Calculated properties

Formula	Space group	Functional	Result
TiNbCo2	P4/mmm	r²SCAN	Ti magnetic moment -0.22 Bohr magnetons; Nb magnetic moment 0.26 Bohr magnetons; Co magnetic moment 1.57 Bohr magnetons
RhPt6Ag	P4/mmm, tetragonal	r²SCAN	Rh magnetic moment 1.20 Bohr magnetons
Cs2RbCrO4	C2, monoclinic	r2SCAN+U	Cr magnetic moment 0.78 Bohr magnetons
MgFeRh2	Fm-3m, cubic	r²SCAN	Mg magnetic moment -0.04 Bohr magnetons; Fe magnetic moment 3.42 Bohr magnetons; Rh magnetic moment 0.64 Bohr magnetons
Tl2VBr4	Pbam	r2SCAN+U+rVV10	V magnetic moment 2.58 Bohr magnetons
PaH2I2	R-3m	r2SCAN+rVV10	Pa magnetic moment 0.73 Bohr magnetons
Cs2UBr6	Fm-3m, cubic	r2SCAN+U	U magnetic moment 1.96 Bohr magnetons
CrSn2V3(PO4)6	P1, triclinic	r2SCAN+U	Cr magnetic moment 2.39 Bohr magnetons